{"compound": "non-crystalline SiO2 with 4.1 surface OH groups per square nanometer", "system": "reaction O-H* + HfCl4 → O-HfCl3* + HCl at a full inhibitor layer of trimethoxy(propyl)silane (bound by Si(nPr)(OMe)3 + H* → SiC5H13O2* + CH4O; 2.8 per nm²), 1.45 nm² cell", "method": "ωB97M-V//r²SCAN+rVV10", "remark": "not checked against measurements; one patch of a glass that a learned potential made; the separated products may be too high; the slab has a lower form", "reaction energy (from the separated reactants to the separated products) [eV]": 0.17}
{"compound": "C2H4 adsorbed on hydroxylated monoclinic HfO2(-111) with 2.3 × 10¹⁴ terminal and 2.3 × 10¹⁴ bridging OH per cm²", "system": "coverage 0.76 per nm², intact", "method": "r²SCAN+rVV10", "net Bader charge on the adsorbate [e]": 0.03, "vacuum level shift on adsorption [eV]": -0.12}
{"compound": "VO(OiPr)3 adsorbed on hydroxylated α-Al2O3(0001), with 15.3 bridging OH per nm²", "system": "coverage 0.73 per nm², intact", "method": "r²SCAN+rVV10", "deformation energy of the surface [eV]": 0.12, "deformation energy of the adsorbate [eV]": 0.21, "interaction energy of the deformed adsorbate and surface [eV]": -1.87, "nonlocal dispersion term of the adsorption energy [eV]": -0.82}
{"compound": "bare Mo(110) surface", "system": "reaction [C4H9S]* + Mo(MeCp)(CO)2(NO) → [C4H9S]Mo(MeCp)(CO)(NO)* + CO (Mo(MeCp)(CO)2(NO) = dicarbonyl(methylcyclopentadienyl)(nitrosyl)molybdenum) at a full inhibitor layer of butanethiol (bound by BuSH → C4H9S* + ½ H2; 5.9 per nm²), 1.54 nm² cell", "method": "r²SCAN+rVV10", "remark": "not checked against measurements; from a constrained structure, not a true saddle", "transition-state energy (relative to the separated reactants) [eV]": 4.91, "activation barrier (from the adsorbed state) [eV]": 5.36}
{"compound": "BPSG with an atomic ratio B:P:Si = 3:2:14 (modeled as Si28B6P4O75)", "system": "reaction P-O + H2 → P-H + H-O of one molecule with one P-O bond, at one 1.58 Å bond picked for a low transition state, with the attacked P bonded to 4 O, and the leaving O to 1 P and 1 Si at an angle of 122° to the bond", "method": "r²SCAN+rVV10", "remark": "barely checked against measurements; the glass is a bond-switching model; probably about 0.2 eV too low, to judge by coupled cluster on molecules; the highest of 3 saddles; the H passes by way of another atom; a higher saddle may lie on the way", "transition-state energy (relative to the free gas and the empty glass) [eV]": 0.98, "activation barrier (from the molecule's lowest state beside the bond) [eV]": 1.05}
{"compound": "InGaZnO4 (amorphous, low density, 4.75 g/cm³)", "system": "O atom (bonded to 2 In and 1 Ga at 1.86 to 2.15 Å), defect-free, quenched sample 4", "method": "LAK on r²SCAN geometries", "remark": "such values missed their lab check; a learned potential made the glass", "quadrupole coupling C_Q of ¹⁷O [MHz]": 5.62}
{"compound": "Si (silicon)", "system": "point defect Co_Si, in its lowest form at each charge", "method": "DD-r²SCAN", "relaxation volume (charge -2, Fermi level at the valence band top) [Å³]": -2.5, "relaxation volume (charge -2, Fermi level at the conduction band bottom) [Å³]": 3.0, "slope of the formation energy with tensile biaxial strain in the (001) plane (charge -2, Fermi level at the valence band top) [meV/%]": 19, "slope of the formation energy with tensile strain under uniaxial stress along [110] (charge -2, Fermi level at the valence band top) [meV/%]": 9}
{"compound": "gas-phase reaction InH2(nPr) → InH2 + nPr", "method": "a collision-limit estimate on PBE0-D3(BJ)", "remark": "not checked against measurements", "log10 of an upper bound on the high-pressure rate constant in s⁻¹ (200 °C)": -8.0, "log10 of an upper bound on the high-pressure rate constant in s⁻¹ (300 °C)": -3.4, "log10 of an upper bound on the high-pressure rate constant in s⁻¹ (400 °C)": -0.2}
{"compound": "decomposition of surface-bound SiClCH3 to surface-bound SiCH3 and chlorine adatom on Ir(111)", "method": "rev-vdW-DF2", "Si-Cl distance in the transition state (breaking bond) [Å]": 2.62, "magnitude of the transition state's imaginary frequency (rigid slab) [cm-1]": 124, "net Bader charge on the adsorbate in the transition state [e]": 0.81, "zero-point correction to the forward barrier [eV]": -0.02}
{"compound": "RuCp2 adsorbed on Ru(0001) precovered with 1.9 (Cp) per nm²", "system": "1.59 nm² cell", "method": "rev-vdW-DF2", "remark": "this method missed its lab check on clean surfaces", "adsorption energy (negative if bound) [eV]": -0.63}
{"compound": "amorphous In-Ga-Zn oxide (In:Ga:Zn = 1:3:6)", "system": "O atom (of a hydroxyl; neighbours Zn at 1.95 Å (which has 4 O), Zn at 2.00 Å (4 O), Zn at 2.33 Å (5 O); H at 0.976 Å; 0.98 Å from the defect) at interstitial H (charge -1; as a hydroxyl; nearest metals Zn at 2.3 Å, Zn at 2.4 Å, Ga at 2.4 Å, Zn at 2.7 Å and Zn at 2.9 Å)", "method": "HSE06 ΔSCF on r²SCAN geometries", "remark": "a learned potential made the glass; metals trap two of the electrons, and in HSE06 such forms are almost never as stable as charge +1; without the cell's charged background, about 0.2 eV higher per unit of positive charge", "core-level O 1s binding-energy shift (relative to its element's mean in the defect-free film) [eV]": 1.48}
{"compound": "Ta_W–V_S complex in free-standing monolayer 2H-WS2", "method": "rev-vdW-DF2", "most stable charge with Fermi level in mid gap [e]": -1}
{"compound": "Al-doped rutile TiO2 with 2 Al replacing Ti and 1 O vacancy per 16 formula units", "system": "lowest arrangement found, (110) film at +1% biaxial strain, space group Cm", "method": "LDA", "remark": "not checked against measurements; the rutile cell can't hold a distortion that may lower it; for one orientation of the dopants", "strain energy relative to the stress-free cell [meV per formula unit]": 10.0, "mean in-plane stress (positive if tensile) [GPa]": 5.0}